Simulation summary

formula & space group & theory & remark & result \\
\hline
yttrium copper molybdenum oxide YCuMo$_2$O$_8$ & P-1 & GW (G₀W₀@r2SCAN) & doubtful: the cell's symmetry or starting geometry may have kept it from a lower structure & strong-absorption onset (α = 10 μm⁻¹) 2.284 eV; optical reflectance for 589 nm light 25.83 %; refractive index at 589 nm 3.053; extinction coefficient k at 589 nm 0.197 \\
Al2TaNbO8 & P2 & r2SCANh & - & strong-absorption onset (α = 10 μm⁻¹) 5.071 eV; optical reflectance for 589 nm light 13.14 %; refractive index at 589 nm 2.137; extinction coefficient k at 589 nm 0.000; refractive index at 193 nm 2.591; extinction coefficient k at 193 nm 1.136 \\
TeSe2O6 & P21/c & DFT (PBEsol) & - & strong-absorption onset (α = 10 μm⁻¹) 2.423 eV; optical reflectance for 589 nm light 24.09 %; refractive index at 589 nm 2.920; extinction coefficient k at 589 nm 0.149; refractive index at 193 nm 1.748; extinction coefficient k at 193 nm 1.378 \\
ZrTiSi2O8 & I-4m2 & MN15-L & - & strong-absorption onset (α = 10 μm⁻¹) 3.986 eV; optical reflectance for 589 nm light 12.62 %; refractive index at 589 nm 2.102; extinction coefficient k at 589 nm 0.000; refractive index at 193 nm 2.233; extinction coefficient k at 193 nm 0.646 \\
Mg$_2$AgGaSe$_2$S$_2$ & Fmm2 & DFT-LDA & - & strong-absorption onset (α = 10 μm⁻¹) 2.709 eV; optical reflectance for 589 nm light 23.59 %; refractive index at 589 nm 2.877; extinction coefficient k at 589 nm 0.175; refractive index at 193 nm 2.371; extinction coefficient k at 193 nm 1.929 \\
CsAsF4 & C2 & B1WC & - & strong-absorption onset (α = 10 μm⁻¹) 6.470 eV; optical reflectance for 589 nm light 3.983 %; refractive index at 589 nm 1.499; extinction coefficient k at 589 nm 0.000; refractive index at 193 nm 1.812; extinction coefficient k at 193 nm 0.127 \\
ZrNH & P4/nmm & HSE06 hybrid DFT & - & strong-absorption onset (α = 10 μm⁻¹) 3.001 eV; optical reflectance for 589 nm light 25.11 %; refractive index at 589 nm 3.009; extinction coefficient k at 589 nm 0.003; refractive index at 193 nm 2.413; extinction coefficient k at 193 nm 1.873 \\
zinc mercury vanadium oxide ZnHg$_3$V$_4$O$_{14}$ & C2 & r2SCAN meta-GGA & - & strong-absorption onset (α = 10 μm⁻¹) 2.983 eV; optical reflectance for 589 nm light 19.47 %; refractive index at 589 nm 2.579; extinction coefficient k at 589 nm 0.007; refractive index at 193 nm 1.810; extinction coefficient k at 193 nm 1.490 \\